Simulation summary

crystal  symmetry  method  θ_D from elastic constants [K]  experiment
ordered Sc0.5In0.5N  R3m  vdW-DF-cx  385.9  -
Se  C2  PBEsol  217.4  Se (phase not stated): Debye temperature = 150 K (calorimetric, Debye fit near T/theta = 0.3)